Calculated properties

With LDA, we obtain for rutile TiO2 (monodomain P1 film, (101) orientation, epitaxially clamped to MoO2, axes of the rutile aristotype, constant-strain response at 0 K) (remark: the same calculation in r2SCAN+rVV10 missed its lab check; r2SCAN+rVV10 missed a lab check of how strain shifts anatase's soft mode; undoped rutile TiO2 comes out much too soft) a change in out-of-plane polarization from 0 to 1 MV/cm, for the softer sign of the field of 14.37 μC/cm² and a stored energy density at an out-of-plane field of 1 MV/cm in the softer direction of 7.46 J/cm³.
Calculations on the gas-phase dissociation SnCl2(CO)⁻ (in loosely held pieces) → SnCl2⁻ + CO with ωB97M-V//ωB97X-D3(BJ) (remark: not checked against measurements) yield an energy change on dissociation at 0 K of 0.11 eV.
Calculations on a (110) superlattice of rock-salt MgO and CaO (1 and 1 cation planes in turn, stress-free, space group P4/mmm, pseudocubic axes a ≤ b) with LDA (remark: not checked against measurements) yield a unit-cell dimension a of 4.490 Å, a b-axis lattice constant of 4.490 Å, a lattice parameter c of 4.485 Å and a unit-cell volume per formula unit (V/Z) of 22.60 Å^3.
Calculations on CCCC(a) → CCC(a) + C(a), CoSi(100), Co/Si termination with RPBE//rev-vdW-DF2 (remark: not checked against measurements; the surface itself rearranges) yield a reaction energy for separately adsorbed reactants and products of 0.85 eV.
With r²SCAN, we obtain for polar orthorhombic (Pca21) Hf0.5Zr0.5O2 with Lu on 6.25% of the cation sites and compensating vacancies on 1.56% of the O sites ((001) film, -2% biaxial strain, one Hf15Zr15Lu2O63 SQS) (remark: not checked against measurements) a tr(ε^S)/3 (static, relative) of 21.7, a κ along the surface normal of the film (static, fixed strain) of 24.0, a mean optical dielectric constant of 4.82, a static dielectric tensor component ε_11 at fixed strain, with 1 along the long axis a of 18.9, a clamped static relative permittivity along b of 22.3 and an ε_33^S (static, polar axis c) of 24.0.
With r²SCAN, we obtain for substitutional lanthanum on the hafnium site paired with hydrogen at an interstitial site in monoclinic HfO2 (overall spin moment 1 μB when the defect charge is +1, 0 μB when it is 0, metastable arrangement when it is 0) (remark: one charge would lose its carrier to a band; such barriers missed their lab check, and real ones can be far lower) a height of the crossing point above the initial-state minimum in the configuration coordinate diagram, electron capture at q = +1 of 1.53 eV.
With HSE06, we obtain for O-substitutional S in freestanding ML SnO (remark: a further charge may be stable; a charge is only barely stable) a stable charge state at midgap Fermi level of 0.00 e, a q_max (stable charge states) of 1 e and a minimum stable defect charge q_min of -2 e.
With r2SCAN+rVV10//rev-vdW-DF2, we obtain for dissociation of adsorbed AlH2(CH3) into AlH(CH3)* and H* on Al-terminated RuAl(100) (remark: this method puts whole depositions too far uphill) a reaction energy for separately adsorbed reactants and products of 1.04 eV.
Calculations on Cd on Sn's site in free-standing monolayer 1T-SnSe2 with r2SCAN+rVV10 with spin–orbit coupling (remark: such values missed their lab check) yield a trap level E_t − E_v (+/2+) of 0.15 eV, a trap depth E_c − E_t (+/2+) of 0.93 eV, a Fermi-level position of the +2/+1 charge-state transition, with the vacuum level as zero of -6.15 eV, a trap level E_t − E_v (0/+) of 0.28 eV, a trap depth E_c − E_t (0/+) of 0.80 eV and a Fermi-level position of the +1/0 charge-state transition, with the vacuum level as zero of -6.02 eV.
Calculations on the gas-phase dissociative ionization e⁻ + Se(iPr)2 → Se(iPr)⁺ + iPr + 2 e⁻ with r2SCAN-D4//ωB97X-D3(BJ) (remark: not checked against measurements) yield a thermochemical threshold E_th(0 K) of 10.78 eV.
With r²SCAN, we obtain for a Ga atom (bonded to 4 O; 3.10 Å from the defect) at an O vacancy holding two H (charge +2; as one H on metal and a hydroxyl; the missing O was bonded to 3 Ga; nearest metals Ga at 1.8 Å, Ga at 1.8 Å, Ga at 2.6 Å, Ga at 3.1 Å and Ga at 3.5 Å) in Ga2O3 with an amorphous structure (remark: such values missed their lab check; a learned potential made the glass) a nuclear quadrupole coupling constant C_Q of ⁷¹Ga of -13.3 MHz and an electric field gradient asymmetry parameter of 0.39.
Calculations on dissociation of adsorbed CH2NH into CH2N* and H* on Si-terminated t-MoSi2(112) (tetragonal) with optB88-vdW//rev-vdW-DF2 (remark: the same calculation in rev-vdW-DF2 missed its lab check) yield an intrinsic activation energy of the surface step, from the adsorbed reactant of 1.22 eV and a transition-state energy relative to the gas-phase reactant of -0.54 eV.